formula & space group & case & functional & remark & result \\
\hline
Sb2S & P-3m1 & - & r2SCAN+D4 & - & heat of formation -0.11 eV/atom \\
cobalt blue (CoAl2O4) & - & - & HSE06, on the structure from r2SCAN+U & - & electronic contribution to the dielectric constant 3.30 \\
Ca2CuGa & P21/m & - & r2SCAN & - & bulk modulus B 39 GPa \\
Y27BN26 & Fm-3m & - & r2SCANh & the magnetic order is undecided & magnetic moment per atom 0.04 μB/atom \\
Mn3FeGa4 & P4/mmm & - & r2SCAN & the magnetic order is undecided & magnetic moment per atom 0.10 μB/atom \\
Al5CuW2 & P4/mmm & - & r2SCAN+rVV10 & - & equilibrium crystal shape (ECS) elongation 1.04; flatness of the equilibrium crystal shape 1; ⟨γ⟩_Wulff 2.31 J/m²; formation energy of a 5 nm nanoparticle 0.109 eV/atom; sphericity Ψ of the equilibrium particle shape 0.94 \\
Fe3Mn3Ge2 & P-6m2 & - & r2SCAN & - & maximum atomic magnetic moment μ_max 3.55 Bohr magnetons; magnetisation μ0M 1.19 T; spin polarization ratio at the Fermi energy (absolute value) 27 %; energy by which FM order is favored over the best competing order -11 meV per magnetic atom \\
Cu8N & Fm-3m & - & r2SCAN & - & mean atomic volume 11.2 Å³ per atom \\
SmFe2Co2B & Cmm2 & face: (1 0 1) & r2SCAN & 31% if the elements aren't told apart & percentage of total facet area from the dominant form in the equilibrium morphology 17 % \\
K2N2O5 & P1 & - & r2SCAN & - & heat of formation -1.01 eV/atom \\
Sb4Te3Se3 & Cm & - & the study of doping limits (r2SCAN+rVV10, against HSE06's band edges) & - & E_CBM − E_pin for n-type doping 0.06 eV; VBM-referenced Fermi energy at the hole-doping limit -0.55 eV \\
Zr3Sc2N4 & R-3m & no spin & r2SCAN & - & mean atomic volume 13.1 Å³ per atom \\
PdSbTe & P213 & - & HSE06 with spin-orbit coupling & - & decrease in the HSE06 bandgap on including SOC 0.00 eV \\
wurtzite-stannite copper cadmium germanium sulfide(010) & - & - & r2SCAN & - & non-dissociative CH4 adsorption energy with the r2SCAN functional -0.10 eV \\
YLa4Te7(001) & Cm & - & r2SCAN+rVV10 & - & surface formation energy 0.55 J/m² \\
ScZr6N8 & Fm-3m & (100) surface & r2SCAN & - & surface formation energy 1.48 J/m² \\
Al3CuP2Se2(001) & P-4m2 & - & r2SCAN & - & surface formation energy 0.34 J/m² \\
NiAs-type palladium monoantimonide & - & - & r2SCAN+rVV10 & - & magnetic moment per atom 0.00 μB/atom \\
Ga2Hf5C3 & R-3m & no spin & r2SCAN & - & mass density 11.46 g/cc; E_coh 6.94 eV/atom; N(EF) 0.228 per eV per atom \\
Ni3Y3Si(001) & Cmcm & sites: 2 & RPA, on RPBE's structures & - & CO adsorption energy (RPA) -2.48 eV \\
IrNiTi & P63/mmc & - & r2SCAN & - & magnetic moment per atom 0.00 μB/atom \\
Pb6SiO8 & P63mc & - & r2SCAN & - & mass density 7.73 g/cc; ΔE vs. competing phases 15 meV atom⁻¹; E_coh 4.56 eV/atom \\
ZnAg2SiTe4 & I-42m & - & r2SCAN+rVV10 & - & heat of formation -0.16 eV/atom \\
GeTeS & P21/c & - & DD-r2SCANH with spin-orbit coupling & - & smallest vertical gap relative to the band gap Eg, both from DD-r2SCANH 0.16 eV \\